Simulation summary

Compound, Space group, Case, Functional, Remark, Result
PtAuAg2, "R-3m, #166", "(11-20) facet, d_slab = 8.4 Å", TM, doubtful, DOS within ~0.2 eV of EF 0.601 states/eV per atom
ordered In0.625Ga0.375Te0.5Se0.5, "Cm, #8", "2D sheet, 1L", rVV10, doubtful, ionization potential (IP) 5.35 eV
Zr3PtPd2Al3, "P-62m, #189", "(10-10) facet, d_slab = 11.9 Å", DFT (PBEsol), -, E_vac − EF 3.75 eV
GaAl5PAs5, R3, "neutral As vacancy (site 3 of 3), 24-atom cell, from the pure elements", LAK, doubtful: it includes the strain energy of another functional's geometry, ΔEf 4.47 eV
Ir2ZnGa, "P4/mmm, #123", "neutral O interstitial, 32-atom supercell, elemental reference states", DFT (PBEsol), -, ΔEf 1.75 eV
Pd4Ni5, "I4/mmm, #139", "(100) facet, d_slab = 7.8 Å", hybrid DFT (HSE06), doubtful, E_vac − EF 4.26 eV
ZrSb, "Cmcm, #63", "(010) facet, d_slab = 5.2 Å", DFT (PBEsol), -, surface formation energy 1.05 J m⁻²
galena (PbS), Fm-3m, "Mn substituting for Pb, 1 in 16", DFT (r2SCAN), -, a-axis length 5.941 angstrom; average distance from the dopant site to its 6 nearest neighbors 2.784 angstrom; ΔV/V (per-atom volumes) -1.616 %